r2SCAN+D3(BJ)-ATM predicts that Al3VO4Cl4 (Fmm2) (remark: doubtful) has a reciprocal of the direction-averaged inverse hole effective mass of 4.311 m₀.
rVV10 gives monoclinic ordered In0.5Ga0.5At3 (C2) (remark: doubtful: the gap is so narrow that the bands may be inverted) a reciprocal of the direction-averaged inverse hole effective mass of 0.972 m₀.
PBEsol gives CaBeF4 (I41/a) (remark: doubtful) a reciprocal of the direction-averaged inverse hole effective mass of 5.786 m₀.
r2SCAN gives orthorhombic SrCa2O3 (Immm) a reciprocal of the direction-averaged inverse hole effective mass of 1.248 m₀.
WC gives hexagonal LiBaBi (P-6m2) a reciprocal of the direction-averaged inverse hole effective mass of 0.077 m₀.
PBEsol gives monoclinic Be2Si2PSb3 (C2) a reciprocal of the direction-averaged inverse hole effective mass of 0.214 m₀, a G_Hill of 46.68 GPa, a Young's modulus E in the Hill approximation of 114.4 GPa, a Poisson's ratio from the Hill-averaged bulk and shear moduli of 0.225 and a polycrystalline longitudinal elastic wave velocity v_l of 5.441 km s⁻¹.
PBEsol gives rhombohedral NaAlSn2O6 (R3) a reciprocal of the direction-averaged inverse hole effective mass of 3.076 m₀, a G_Hill of 83.82 GPa, a Young's modulus E in the Hill approximation of 212.7 GPa, a C11 of 276.1 GPa, a C12 of 115.0 GPa and a C13 of 86.68 GPa.
r2SCAN predicts that RbCs4AuP2 (R-3m) has a reciprocal of the direction-averaged inverse hole effective mass of 0.849 m₀.
BEEF-vdW gives rhombohedral InAl4P4Sb (R3m) a reciprocal of the direction-averaged inverse hole effective mass of 0.287 m₀.
r2SCAN predicts that Cs2POF5 (I4mm) (remark: doubtful) has a reciprocal of the direction-averaged inverse hole effective mass of 3.606 m₀.
rVV10 predicts that monoclinic CoNi3F4Br4 (Cm) (remark: not the ground state; doubtful) has a reciprocal of the direction-averaged inverse hole effective mass of 1.107 m₀.
TM predicts that tetragonal Mg2SnGeAs4 (I-4) has a reciprocal of the direction-averaged inverse hole effective mass of 0.201 m₀.
PBEsol predicts that trigonal Be2Cd2S3Se (P3m1) has a reciprocal of the direction-averaged inverse hole effective mass of 0.440 m₀, a G_Hill of 27.26 GPa, a Young's modulus E in the Hill approximation of 71.93 GPa, a C11 of 90.62 GPa and a C12 of 45.04 GPa.
WC predicts that tetragonal GaAl3P2Sb2 (P-4m2) has a reciprocal of the direction-averaged inverse hole effective mass of 0.202 m₀.
PBEsol gives orthorhombic SrYAgSe3 (Cmcm) a reciprocal of the direction-averaged inverse hole effective mass of 0.363 m₀, a G_Hill of 15.90 GPa, a Young's modulus E in the Hill approximation of 43.16 GPa, a Poisson's ratio from the Hill-averaged bulk and shear moduli of 0.357 and a polycrystalline longitudinal elastic wave velocity v_l of 3.496 km s⁻¹.
LDA (VWN) gives orthorhombic BeCdSSe (Pmm2) a reciprocal of the direction-averaged inverse hole effective mass of 0.323 m₀.
r2SCAN predicts that triclinic InB3AsPSb2 (P1) (remark: doubtful: the gap is so narrow that the bands may be inverted) has a reciprocal of the direction-averaged inverse hole effective mass of 0.191 m₀.
PBEsol predicts that tetragonal Ag2Bi2O2SSe (P4mm) has a reciprocal of the direction-averaged inverse hole effective mass of 0.378 m₀.
MGGAC predicts that cubic Sr4PoS3 (Pm-3m) has a reciprocal of the direction-averaged inverse hole effective mass of 0.470 m₀.
r2SCAN+D3(BJ) gives tetragonal ordered Mg0.25Zn0.75Se (P-4m2) a reciprocal of the direction-averaged inverse hole effective mass of 0.354 m₀.
r2SCAN predicts that rhombohedral RbBiIn2I6 (R3) has a reciprocal of the direction-averaged inverse hole effective mass of 0.782 m₀, a C11 of 10.76 GPa, a C12 of 10.10 GPa, a C13 of 10.00 GPa and a C33 of 13.35 GPa.
SCAN predicts that orthorhombic Si3GeS4Se4 (Imm2) (remark: doubtful) has a reciprocal of the direction-averaged inverse hole effective mass of 1.112 m₀.
r2SCAN+D4 gives BaSrBiBr (R-3m) (remark: doubtful) a reciprocal of the direction-averaged inverse hole effective mass of 2.861 m₀.
r2SCAN+D3(BJ)-ATM predicts that monoclinic MgBe2ZnSe3S (Cm) has a reciprocal of the direction-averaged inverse hole effective mass of 0.445 m₀, a maximum zone-centre phonon frequency ω_max of the modelled cell of 527.1 cm-1 and a mixing energy relative to MgBe2ZnSe4 and MgBe2ZnS4 in the P-42m structure of 7.495 meV atom⁻¹.
r2SCAN predicts that rhombohedral InGa4Al3N8 (R3m) has a reciprocal of the direction-averaged inverse hole effective mass of 0.671 m₀.
rMGGAC gives Li2HgTe2 (I4/mmm) a reciprocal of the direction-averaged inverse hole effective mass of 0.526 m₀ and a median energy of optical excitations of 5.148 eV.
r2SCAN predicts that orthorhombic Al3P2As (Imm2) has a reciprocal of the direction-averaged inverse hole effective mass of 0.368 m₀, a G_Hill of 49.88 GPa, a Young's modulus E in the Hill approximation of 125.4 GPa, a Poisson's ratio from the Hill-averaged bulk and shear moduli of 0.257 and a theoretical Vickers hardness (H_v, empirical model) of 7.532 GPa.
r2SCAN gives triclinic CoSnCl4F2 (P-1) (remark: doubtful) a reciprocal of the direction-averaged inverse hole effective mass of 6.442 m₀.
LDA gives monoclinic Na2LiAg2AuC6 (C2) a reciprocal of the direction-averaged inverse hole effective mass of 1.724 m₀ and a mixing energy relative to Na2LiAg3C6 and Na2LiAu3C6 in the R32 structure of -1.151 meV atom⁻¹.
r2SCAN gives monoclinic Ca2Si3O8 (C2/m) (remark: doubtful) a reciprocal of the direction-averaged inverse hole effective mass of 2.394 m₀.
AM05 gives orthorhombic Cs3RbBr3I (Amm2) (remark: doubtful) a reciprocal of the direction-averaged inverse hole effective mass of 2.101 m₀.
PBEsol predicts that tetragonal ZrSn2GeO8 (I-4) (remark: doubtful) has a reciprocal of the direction-averaged inverse hole effective mass of 2.826 m₀.